Simulation summary

Within DD-PBE0, Sr3SeTe2 [Immm] is found to have a calculated energy band gap of 2.87 eV.
Within PBEsol+DMFT, W3MoGeSi7 [P4mm] is found to have a largest screened d-shell local moment in the paramagnetic phase of 0.031 Bohr magnetons, a maximum equal-time d-shell moment of 1.677 Bohr magnetons and a mass enhancement factor of 1.017.
Within rVV10, AuSeH [P-1] (remark: doubtful: it relaxed to a cell whose proportions differ from the given one's by over 8%) is found to have an enthalpy of formation of 0.00 eV atom⁻¹.
Within HSE12s, orthorhombic CSiSn [Imm2] is found to have a density of states within about 0.2 eV of the Fermi energy of 0.151 states/eV per atom.
rhombohedral S2Sb2Se [R-3m] (at 4.5 GPa) was studied in LDA, where its lowest optical phonon frequency at Γ (imaginary shown as negative) equals 71.96 cm-1.
When unstrained GeO2 (rutile, P42/mnm) is measured, the band gap is 4.68 eV. argutite (GeO2) (+3% shear strain between [001] and [110]) was studied in HSE12s, where its calculated energy band gap equals 4.65 eV.
Within r²SCAN, rhombohedral Al3GaInP5 [R3m] is found to have a cell length a of 3.927 Å, a c lattice constant of 48.26 Å, a theoretical density of 3.249 g/cm³ and a mean nearest-neighbour (NN) spacing of 2.381 Å.
Within PBEsol, Ti3MoCu2 [P-3m1] is found to have a bulk modulus of 158 GPa.